Calculations on YbNi2As2 (space group I4/mmm, No. 139) (+2% equibiaxial strain in (100)) with r2SCAN meta-GGA yield a volume per atom of 16 A^3/atom. Calculations on Ta2Co9Ni (space group P4/mmm, No. 123) with SevenNet-0 (machine-learned potential) yield a volume per atom of 12 A^3/atom.